Calculated properties

intermetallic Al3Sc (Pm-3m) (L1_2 structure, equibiaxial tension in the (111) plane with equal in-plane strains, free along the normal) was studied in DFT (r2SCAN) (remark: past the first instability in r2SCAN), where its stiffness of the softest long-wavelength acoustic wave (at 12% biaxial strain) equals 10.2 GPa and its stiffness of the softest long-wavelength acoustic wave (at 14% biaxial strain) equals 4.0 GPa.
Si on S's site in free-standing monolayer GaS was studied in hybrid DFT (HSE06) (remark: such sites, shapes and spins missed their lab check), where its net spin moment (charge +2) equals 0.0 μB, its distance from the Si atom to its nearest neighbour, Ga (charge +2) equals 2.31 Å, its Bader charge of the Si atom (charge +2) equals -0.25 e, its net spin moment (charge +1) equals 1 μB, its distance from the Si atom to its nearest neighbour, S (charge +1) equals 2.26 Å and its Bader charge of the Si atom (charge +1) equals 0.26 e.
Within rev-vdW-DF2, the band of the antisymmetric N-C stretch of CH3 bonded to N (mixed with the rock of CH3 bonded to N; the higher in wavenumber of 2 such; 4 modes per cell) at the reacting site after the step Ta(NMe2)5 → Ta(NMe2)4* + NMe2* on bare Ru(0001) (1.0 nm² cell) (remark: the product may have lower forms) is found to have a mean length of the stretching bonds of 1.459 Å.
Sn_1 on clean AlN(10-10) was studied in r2SCAN+rVV10, where its distance to the nearest N atom (at its lowest site) equals 2.37 Å, its height above the clean surface's outermost atom (at its lowest site) equals 1.84 Å, its Bader charge (at its lowest site) equals 0.22 e and its magnitude of its Hirshfeld spin moment (at its lowest site) equals 0.00 μB.
A pair made of a substitutional N impurity at the O site and an Al vacancy in theta-Al2O3 (charge +3, spin 1/2, on the Al site with 4 O at a mean 1.77 Å and the O site with 3 Al at a mean 1.83 Å, about Cs symmetry, nucleus: O with 3 Al at 1.76 to 1.86 Å, 2.99 Å from the atom with the most spin, mean of 2 alike) was studied in r2SCAN on HSE06 geometries (remark: in a test radical the isotropic part was over 25% off the all-electron value), where its isotropic ¹⁷O hyperfine coupling a equals -4.60 MHz and its axial ¹⁷O hyperfine coupling b (A∥ = a + 2b) equals -1.66 MHz.
Within r2SCAN on HSE06 geometries, C on Si's site next to interstitial K in alpha-quartz SiO2 (P3221) (charge 0, spin 1/2, about C1 symmetry, nucleus: O with 1 C at 1.31 Å and 1 Si at 1.62 Å, 1.31 Å from the atom with the most spin) (remark: in a test radical the isotropic part was over 25% off the all-electron value) is found to have an isotropic ¹⁷O hyperfine coupling a of -81.9 MHz and an axial ¹⁷O hyperfine coupling b (A∥ = a + 2b) of -15.1 MHz.
Within r2SCAN-D4//ωB97X-D3(BJ), the gas-phase dissociative electron attachment e⁻ + V(O)Et3 → V(O)Et2⁻ (rearranged) + C2H5 (remark: not checked against measurements) is found to have a thermochemical threshold energy at 0 K of 1.19 eV.
Within rev-vdW-DF2 on r2SCAN+rVV10 geometries, one He atom in non-crystalline MgAl2O4 (at one cell's bottleneck, in a ring of 3 Al, 1 Mg and 4 O atoms, centred 1.67 Å from the nearest atom of the undisturbed glass, closest contact He to Al 2.06 Å) (remark: not checked against measurements; a learned potential made the glass) is found to have a barrier to permeation (highest point of the easiest path through the glass, relative to the free gas) of 1.45 eV and a barrier to diffusion (highest point of the easiest path through the glass, relative to the lowest site) of 1.22 eV.
HCl/hydroxylated m-ZrO2(001), θ(HCl) = 0.9 nm⁻², bridging OH before adsorption 7.5 nm⁻² (in-plane supercell area: 1.07 nm2) was studied in r2SCAN+rVV10, where its shift of the vacuum level from the unmodified surface (against the potential deep in the slab) equals 0.06 eV.
A pair made of a substitutional N impurity at the O site and a substitutional N impurity at the O site in anatase (TiO2) (+1 charge state, S = 1/2, symmetry close to Cs) was studied in r2SCAN on HSE06 geometries (remark: this charge is never the stable one), where its net spin on all the N atoms equals 0.66 electrons, its net spin on all the O atoms equals 0.08 electrons and its net spin on all the Ti atoms equals 0.26 electrons.
The recoil ejection of HfCl from the surface of reconstructed clean m-HfO2(001) surface, subsequently with O exchanged for 2 Cl (2.8 per nm²) (kick away from the surface along its normal, on HfCl as a whole incl. bridging ligands, 4 Hf-O, 1 Hf-Cl and 1 Cl-Hf anchoring bonds, Hf 3.39 Å below the topmost atom, 1.06 nm² cell, 0 K) was studied in DFT (r2SCAN), where its mean length of its Hf-O bonds to the surface (before the kick) equals 2.04 Å, its length of its Hf-Cl bond to the surface (before the kick) equals 2.61 Å, its length of its Cl-Hf bond to the surface (before the kick) equals 2.59 Å, its Hf-Cl bond length within the group (before the kick) equals 2.57 Å, its total Bader charge of the group (before the kick) equals 1.88 e and its Bader charge of the kicked Hf (before the kick) equals 2.56 e.
The band of the bend of CH bonded to two C and two Ta (mixed with the C-C stretch of CH bonded to two C and Ta; the 5th highest in wavenumber of 9 such; 2 modes per cell) at the reacting site after the step RuCp2 → Ru(C5H5)* + C5H5* on clean Ta(110) surface (slab model with a cell area of 1.2 nm²) was studied in DFT-PBEsol (remark: not checked against measurements; the product may have lower forms), where its infrared intensity (per cell, field normal to the surface) equals 1.7 km/mol.
One F atom captured by the V monovacancy in vanadium nitride (V2N) (P-31m) (F coordinated by 3 V and 1 N) was studied in DFT (r2SCAN) (remark: not checked against measurements), where its binding energy of interstitial F to the vacancy (positive if they attract, without zero-point energy) equals 1.92 eV and its binding energy of interstitial F to the vacancy (positive if they attract, with zero-point energy) equals 1.91 eV.
an intermediate of the gas-phase ligand exchange Hf(N(CH3)2)4 + AlI3 → Hf(N(CH3)2)3I + Al(N(CH3)2)I2 (singlet state, off-pathway, with both old and new bonds present) was studied in ωB97X-D3(BJ), where its Hf-N distance (bond that the reaction breaks) equals 2.27 Å, its Hf-N Mayer bond order (bond that the reaction breaks) equals 0.52, its Al-I distance (bond that the reaction breaks) equals 2.53 Å, its Al-I Mayer bond order (bond that the reaction breaks) equals 0.86, its Hf-I distance (bond that the reaction forms) equals 3.09 Å and its Hf-I Mayer bond order (bond that the reaction forms) equals 0.46.
A Si vacancy with added 3 H (charge 0; spin moment 1 μB; 2.9 Å into the Si0.75Ge0.25 from the Si0.75Ge0.25/SiO2 interface at the channel's upper face; nearest its centre are H at 1.0 Å, H at 1.2 Å and H at 1.2 Å) in a stack of HfO2/SiO2 on Si0.75Ge0.25(001) pseudomorphically strained to Si was studied in PBEsol on HSE06 geometries (remark: atoms' shifts narrowly missed their lab check; one small model of the interface; the alloy is an ordered stand-in), where its initial-state Ge 2p binding-energy shift caused by the defect (one atom 4.6 Å from the defect's centre) equals 0.01 eV, its initial-state O 1s binding-energy shift caused by the defect (one atom 4.6 Å from the defect's centre) equals 0.00 eV and its initial-state Si 2p binding-energy shift caused by the defect (one atom 4.8 Å from the defect's centre) equals -0.01 eV.
Within rev-vdW-DF2//r2SCAN+rVV10, the reaction GeH3SiH3(g) → GeH3* + SiH3* (dissociative adsorption) at the two atoms of one dimer (bare Si and bare Si) on (001)-oriented Si with an otherwise Cl-saturated 2×1 surface reconstruction (computational cell spanning 2.36 nm^2) (remark: r2SCAN+rVV10 missed its lab check on barriers; a lower path may exist) is found to have an activation barrier (from the adsorbed state) of 0.88 eV, a transition-state energy (relative to the separated reactants) of 0.07 eV and a reverse barrier of 2.54 eV.
Within r2SCAN-D4/SMD//B3LYP-D4, Si–H bond cleavage in the silicon cluster model Si(SiH3)F2-H by NH2O⁻ in aqueous solution (3 additional explicit water molecules, 1 M etchant, associative mechanism) (remark: this method missed its lab check) is found to have a Gibbs energy of the reactant complex relative to the separated reactants (25 °C) of 21.7 kJ/mol, a Gibbs energy of the first intermediate relative to the separated reactants (adduct, 25 °C) of -58.8 kJ/mol, a Gibbs energy of the second transition state relative to the separated reactants (Si-O forms and H transfer, 25 °C) of -18.6 kJ/mol, a Gibbs energy of the second intermediate relative to the separated reactants (adduct, 25 °C) of -35.0 kJ/mol, a Gibbs energy of the third transition state relative to the separated reactants (Si-H breaks and H transfer, 25 °C) of -24.6 kJ/mol and a Gibbs energy of the product complex relative to the separated reactants (25 °C) of -143.6 kJ/mol.
Within PBEsol on rescaled r2SCAN geometries, a free-standing 2.87 nm thick (100) film of ScAl (Pm-3m) (17 atomic layers, both faces Al-terminated, 300 K, current along [011]) (remark: not checked against measurements) is found to have a ballistic conductance per width (Fermi level shifted by -0.2 eV) of 15.8 G₀/nm, a ballistic conductance per width (Fermi level shifted by -0.1 eV) of 15.2 G₀/nm, a ballistic conductance per width (Fermi level shifted by +0.1 eV) of 13.7 G₀/nm and a ballistic conductance per width (Fermi level shifted by +0.2 eV) of 13.6 G₀/nm.
Within r2SCAN+rVV10, polar orthorhombic (Pca21) HfO2 with In on 6.25% of the cation sites and compensating vacancies on 1.56% of the O sites (clamped to the polar phase's (111) plane at +2% biaxial strain, in its own lowest orientation, one quasi-random Hf30In2O63 cell) (remark: not checked against measurements) is found to have a shortest edge of the pseudocubic cell of 5.069 Å, a middle edge of the pseudocubic cell of 5.088 Å and a longest edge of the pseudocubic cell of 5.286 Å.
Within DFT (r2SCAN), an In atom (bonded to 6 O; 2.88 Å from the defect) at interstitial H (charge +1; as a hydroxyl; nearest metals Zn at 2.4 Å, In at 2.6 Å, Zn at 2.8 Å, In at 2.9 Å and In at 2.9 Å) in non-crystalline In-Zn oxide of metal composition In:Zn = 2:1 (remark: not checked against measurements; a learned potential made the glass; without the cell's charged background, about 0.2 eV higher per unit of positive charge; with the core hole its sign may differ) is found to have an initial-state In 1s binding-energy shift (relative to its element's mean in the defect-free film) of -0.12 eV and an initial-state In 1s binding-energy shift (relative to the same atom without the defect) of 0.15 eV.
gaseous ClF3 (name: chlorine trifluoride) was studied in binary-encounter-Bethe (BEB) theory on G0W0 levels//ωB97X-D3(BJ) (remark: not checked against measurements), where its total electron-impact ionization cross section at 200 eV equals 6.03 Å², its total electron-impact ionization cross section at 500 eV equals 3.95 Å² and its total electron-impact ionization cross section at 1000 eV equals 2.50 Å².
An O atom (bonded to 4 Zn; 3.12 Å from the defect) at an O vacancy holding one H (charge -1; as H on metal; the missing O was bonded to 4 Zn; nearest metals Zn at 1.7 Å, Zn at 1.8 Å, Zn at 2.3 Å, Zn at 3.2 Å and Zn at 3.4 Å) in amorphous In-Zn oxide (In:Zn = 1:2) was studied in LAK on r2SCAN geometries (remark: such values missed their lab check; a learned potential made the glass; it may ionize in a larger cell; metals trap two of the electrons, and in HSE06 such forms are almost never as stable as charge +1; includes a lasting rearrangement of the glass), where its quadrupole coupling C_Q of ¹⁷O equals -2.03 MHz.
Within DFT-PBEsol, wurtzite AlN co-doped with Li (4.17% of cation sites) and Hf (8.33% of cation sites) (cell relaxed to zero stress, single Al42Hf4Li2N48 SQS, all units switched together via the layered hexagonal phase) (remark: the same calculation in r2SCAN+rVV10 missed its lab check; real films switch at far lower fields) is found to have an intrinsic coercive field from the path's steepest slope (forward) of 18.7 MV/cm and an intrinsic coercive field from the path's steepest slope (backward) of 18.5 MV/cm.
Within ωB97M-V/SMD//B3LYP-D4, the transition state in the aqueous oxidation of the Si-Si bond of Si(OH)3-SiH2BH3⁻ (a cluster model of boron-doped silicon) by H2O2 (3 further explicit waters, etchant at 1 mol/L, one-step oxidation; at this point: 2 Si-O bonds form, Si-Si breaks, O-O breaks and 3 H transfers) is found to have a Si-Si Wiberg bond order (bond to the leaving group) of 0.73, an intrinsic atomic orbital charge on the central Si of 1.54 e, an intrinsic atomic orbital charge on the leaving Si of 0.24 e and a Si-O Wiberg bond order (forming bond) of 0.52.